When In4 O8 Si1 (space group C2/m) (external pressure of 4.5 GPa) is calculated with r2SCAN, the volume is 12.3 Å³ per atom.